[PBEsol on HSE06 geometries] wurtzite GaN in P63mc, Mn on Ga's site next to Sc on Ga's site, charge -1, spin 5/2, about Cs symmetry, nucleus: Ga with 4 N at 1.90 to 1.96 Å, 3.18 Å from the atom with the most spin, mean of 2 alike: C_Q(⁶⁹Ga) = -11.9 MHz, spin-up minus spin-down electron count in the atom's Voronoi cell = 0.015 electrons
[r²SCAN on HSE06 geometries] monoclinic Ga2O3, Zn–H complex (Zn_Ga–H_i), charge +1, spin 1/2, on the Ga site with 4 O at a mean 1.84 Å, about C1 symmetry, nucleus: Ga with 4 O at 1.81 to 1.91 Å, 1.91 Å from the atom with the most spin: C_Q(⁶⁹Ga) = 28.8 MHz, spin-up minus spin-down electron count in the atom's Voronoi cell = -0.006 electrons